Calculated properties

Crystal, Symmetry, System, Functional, Remark, Result, lab value
RuSbS, P21/c, -, DFT-PBEsol, -, computed bandgap energy 0.93 eV, -
NiCdSn2(10-10) surface, P-3m1, slab thickness = 7.3 Å, DFT-PBE, -, electronic density of states near the Fermi level (within about 0.2 eV) 0.558 states/eV per atom, -
IrWO5, Amm2, -, DFT-PBE, -, cell length a 3.790 Å; b-axis lattice constant 3.947 Å; unit-cell parameter c 12.45 Å, -
ZrSi2(001) surface, Fddd, slab thickness = 4.5 Å, DFT-PBEsol, -, E_vac − EF 3.69 eV, ZrSi2 (Cmcm): work function 3.95 eV
NaLaHf2O6, I-42m, -, MACE-MPA-0 (machine-learned potential), -, highest zone-center phonon frequency of the computed cell 780.5 cm-1, -
YPt2Si2(100) surface, P4/nmm, slab thickness = 8.4 Å, DFT-PBEsol, doubtful, electronic density of states near the Fermi level (within about 0.2 eV) 0.349 states/eV per atom, -
WSeTe, Pnnm, -, HSE06@PBE, -, "computed direct gap Eg,dir 1.322 eV", -
LiAg2, P2/m, -, MACE-MPA-0 (machine-learned potential), -, bulk modulus K 49 GPa, -